compound, symmetry, case, method, result
ReFe2In, Fm-3m, -, PBEsol, ρ_calc 12.78 g/cm^3; average distance from each atom to its closest neighbor 2.592 Å; cell length a 5.987 Å; average Re-site bond length (8 nearest neighbors) 2.592 Å
Li2CdI4, P-42m, +1.2% biaxial strain in the (001) plane, B1WC, theoretical bandgap 3.58 eV
rock-salt scandium(III) nitride, No. 225, "ε = +4.5% along [111], all other strain components zero", LDA, lowest zone-center optical phonon frequency (negative if imaginary) 266.6 cm-1
In3N2As, I-4m2, -, WC, DOS near EF (about ±0.2 eV) 0.179 states/eV per atom